Simulation summary

[As(C6H4O2)2(OH)2]⁻(aq), octahedral, singlet, ligand bound by 4 phenolic O; ligand, in any protonation state: catecholate; B3LYP-D4/C-PCM with no outer waters; O-H bond length of the most positive H: 0.970 Å; zero-point energy: 535.5 kJ/mol; coordination number of As: 6
aqueous species Ir(C2H7NO)(H2O)4³⁺, octahedral, singlet, ligand bound by 1 alcohol OH and 1 amine N, protonated at coordinated alcohol O; ligand, in any protonation state: ethanolamine; B3LYP-D4/C-PCM with no outer waters; O-H bond length of the most positive H: 0.975 Å; zero-point energy: 546.8 kJ/mol; coordination number of Ir: 6
[WO2(H2SiO4)(H3SiO4)(OH)(H2O)]²⁻ dianion in the aqueous phase, distorted octahedral, singlet, ligand bound by 2 O, protonated at O ×5; ligand, in any protonation state: silicate; B3LYP-D4/C-PCM with no outer waters; O-H bond length of the most positive H: 0.969 Å; zero-point energy: 338.0 kJ/mol; coordination number of W: 6
[Fe(C4H4O6)(OH)(H2O)3]⁻(aq), distorted trigonal bipyramidal, quintet, ligand bound by 1 carboxyl O, protonated at alcohol O ×2; ligand, in any protonation state: L-tartrate; B3LYP-D4/C-PCM with no outer waters; O-H bond length of the most positive H: 0.970 Å; zero-point energy: 468.1 kJ/mol; coordination number of Fe: 5
aqueous-phase [Ru(NO3)2(H2O)4], octahedral, singlet, ligand bound by 2 O; ligand, in any protonation state: nitrate; B3LYP-D4/C-PCM with no outer waters; O-H bond length of the most positive H: 0.972 Å; zero-point energy: 352.5 kJ/mol; coordination number of Ru: 6
[Ge(C2H2O3)(OH)4]²⁻ dianion in the aqueous phase, octahedral, singlet, ligand bound by 1 alcohol O and 1 carboxyl O; ligand, in any protonation state: glycolate; B3LYP-D4/C-PCM with no outer waters; O-H bond length of the most positive H: 0.968 Å; zero-point energy: 255.7 kJ/mol; coordination number of Ge: 6
[MoO2(C3H2O4)(C3H3O4)(OH)]²⁻ dianion in the aqueous phase, distorted octahedral, singlet, ligand bound by 3 carboxyl O, protonated at carboxyl O; ligand, in any protonation state: malonate; B3LYP-D4/C-PCM with no outer waters; O-H bond length of the most positive H: 1.017 Å; zero-point energy: 367.7 kJ/mol; coordination number of Mo: 6
aqueous-phase [Pt(NO3)(OH)(H2O)2], square planar, singlet, ligand bound by 1 O; ligand, in any protonation state: nitrate; B3LYP-D4/C-PCM with no outer waters; O-H bond length of the most positive H: 0.975 Å; zero-point energy: 211.7 kJ/mol; coordination number of Pt: 4
aqueous-phase [Ce(C2H4NO2)2(OH)(H2O)3], dodecahedral, doublet, ligand bound by 2 amine N and 2 carboxyl O; ligand, in any protonation state: glycinate; B3LYP-D4/C-PCM with no outer waters; O-H bond length of the most positive H: 0.970 Å; zero-point energy: 575.5 kJ/mol; coordination number of Ce: 8
[Y(C6H4O2)2(H2O)4]⁻(aq), square antiprismatic, singlet, ligand bound by 4 phenolic O; ligand, in any protonation state: catecholate; B3LYP-D4/C-PCM with no outer waters; O-H bond length of the most positive H: 0.970 Å; zero-point energy: 703.2 kJ/mol; coordination number of Y: 8
aqueous-phase [GeF(OH)(H2O)2], disphenoidal geometry, multiplicity 1; B3LYP-D4/C-PCM with no outer waters; O-H bond length of the most positive H: 0.972 Å; zero-point energy: 161.6 kJ/mol; coordination number of Ge: 4
complex ion [Ru(NH3)3(H2O)4]⁴⁺ dissolved in water, singlet, capped trigonal prismatic; B3LYP-D4/C-PCM with no outer waters; O-H bond length of the most positive H: 0.976 Å; zero-point energy: 604.1 kJ/mol; coordination number of Ru: 7